DFT results

compound	symmetry	case	theory	result
Cu3Ni2Ba	Cmcm, #63	-	GGA-PBEsol	D(E) averaged from about 0.4 eV below to about 0.4 eV above EF 0.755 states/eV per atom
Nb12PtSn3	Pmmm	neutral Nb vacancy (site 1 of 5), 32-atom cell	GGA-PBEsol	D(E) averaged from about 0.4 eV below to about 0.4 eV above EF 0.957 states/eV per atom
Co4AgSe8	I-4m2	neutral Se interstitial, 26-atom cell	DFT-LDA	D(E) averaged from about 0.4 eV below to about 0.4 eV above EF 0.592 states/eV per atom
Ca5Y3S8	R-3m	Hf substituting for Ca (site 1 of 3), 1 in 10	DFT-LDA	D(E) averaged from about 0.4 eV below to about 0.4 eV above EF 0.343 states/eV per atom
Pt5S2Se6Te2	P1, #1	antimony substituting for tellurium (site 1 of 2), 1 out of 4	rev-vdW-DF2	D(E) averaged from about 0.4 eV below to about 0.4 eV above EF 0.254 states/eV per atom
SnGe11	C222	neutral Ge vacancy (site 4 of 5), 24-atom cell	GGA-PBEsol	D(E) averaged from about 0.4 eV below to about 0.4 eV above EF 0.284 states/eV per atom
RhScSi3	Cmmm, #65	-	rVV10	D(E) averaged from about 0.4 eV below to about 0.4 eV above EF 0.455 states/eV per atom
Au9PdPt2	P4/mmm, #123	copper substituting for gold (site 2 of 4), 1 out of 18	GGA-PBEsol	D(E) averaged from about 0.4 eV below to about 0.4 eV above EF 0.450 states/eV per atom
InY3O	P6_3/mmc, #194	sulfur substituting for oxygen, 1 out of 6	OFR2	D(E) averaged from about 0.4 eV below to about 0.4 eV above EF 0.829 states/eV per atom
Ta4WTe10	Cm	neutral Te vacancy (site 10 of 10), 45-atom cell	mBEEF	D(E) averaged from about 0.4 eV below to about 0.4 eV above EF 0.687 states/eV per atom
LaYIn6	P-6m2	neutral In vacancy (site 1 of 2), 24-atom cell	HSE	D(E) averaged from about 0.4 eV below to about 0.4 eV above EF 0.368 states/eV per atom
TiO	P-62m, #189	indium substituting for titanium (6-fold site), 1 out of 18	r²SCAN	D(E) averaged from about 0.4 eV below to about 0.4 eV above EF 0.152 states/eV per atom
MnP-type PtSi	-	molybdenum substituting for platinum, 1 out of 16	HSE	D(E) averaged from about 0.4 eV below to about 0.4 eV above EF 0.196 states/eV per atom
InRh8Ca3	Cm, #8	neutral calcium-on-rhodium antisite (site 4 of 4), simulation box of 36 atoms	rev-vdW-DF2	D(E) averaged from about 0.4 eV below to about 0.4 eV above EF 0.970 states/eV per atom
Cu8SiGe3	I4mm, #107	-	r²SCAN	D(E) averaged from about 0.4 eV below to about 0.4 eV above EF 0.319 states/eV per atom; ΔE_mix vs. P4/nmm Cu2Ge and P4/nmm Cu2Si 3.475 meV atom⁻¹
BaLaAu2Zn2	P-3m1	Al substituting for Zn, 1 in 8	GGA-PBEsol	D(E) averaged from about 0.4 eV below to about 0.4 eV above EF 0.701 states/eV per atom